First-principles data

Q: What does r²SCAN give for Ca5Al2 [R-3m]?
A: The shortest Ca–Al bond length is 3.18 Å and the first-neighbor distance r(Ca–Ca) is 3.49 Å.

Q: What does r2SCAN+U give for trigonal TlCaUCl6 [P-31c]?
A: The shortest Ca–Cl bond length is 2.74 Å, the shortest U–Cl bond length is 2.78 Å and the shortest Tl–Cl bond length is 3.23 Å.

Q: What does r²SCAN give for orthorhombic CeIrSb [Pnma]?
A: The shortest Ir–Sb bond length is 2.69 Å and the shortest Ce–Ir bond length is 3.01 Å.

Q: What does r2SCAN+rVV10 give for triclinic C15H17NO2S [P-1]?
A: The shortest H–N bond length is 1.02 Å, the shortest C–H bond length is 1.08 Å, the first-neighbor distance r(C–C) is 1.39 Å and the shortest O–S bond length is 1.44 Å.

Task: estimate the r2SCAN+rVV10 result for tetragonal (NO)(BrF4) [I4cm].
Answer: shortest N–O bond length 1.08 Å and shortest Br–F bond length 1.86 Å

Q: What does r²SCAN give for rhombohedral Y2RhAl3 [R-3m]?
A: The shortest Rh–Al bond length is 2.71 Å and the shortest Y–Al bond length is 3.17 Å.

Task: estimate the r²SCAN result for tetragonal MnAu8Zn5 [I-4].
Answer: shortest Au–Zn bond length 2.60 Å and shortest Mn–Au bond length 2.70 Å

Task: estimate the r2SCAN+rVV10 result for triclinic C8H6Cl2O2 [P-1].
Answer: shortest C–H bond length 1.08 Å, shortest C–O bond length 1.21 Å, first-neighbor distance r(C–C) 1.38 Å and shortest C–Cl bond length 1.73 Å